First-principles data

Formula & Space group & Functional & Remark & Result \\
\hline
tetragonal CsRbMgSe2 & I-4m2 & vdW-DF3-opt2 & - & direction-averaged hole mass m_h (harmonic mean) 2.763 m₀ \\
MgSc2ZrO6 & R3 & MGGAC & doubtful & direction-averaged hole mass m_h (harmonic mean) 3.001 m₀ \\
monoclinic CaZnP & C2/m & r2SCAN & doubtful: two programs disagree under PBEsol & direction-averaged hole mass m_h (harmonic mean) 0.879 m₀ \\
Rb4SeTe & R-3m & HSE06 & doubtful & direction-averaged hole mass m_h (harmonic mean) 2.551 m₀ \\
Sn2Pt2S7Te & Cm & LDA & - & direction-averaged hole mass m_h (harmonic mean) 0.384 m₀ \\
Zr2PtS6 & P-3m1 & LAK & - & direction-averaged hole mass m_h (harmonic mean) 1.158 m₀ \\
CsHTe & P21/m & SG4 & - & direction-averaged hole mass m_h (harmonic mean) 0.716 m₀ \\
HgMg3TeSe3 & Amm2 & PBEsol & - & direction-averaged hole mass m_h (harmonic mean) 0.240 m₀; modulus of rigidity (Hill average) 14.03 GPa; VRH Young's modulus 38.08 GPa; maximum zone-centre vibrational frequency of the computational cell 300.2 1/cm; E_mix (ref. HgMg3Te4 and HgMg3Se4, both Amm2) -3.049 meV/atom; Poisson's ratio (Voigt–Reuss–Hill average) 0.357 \\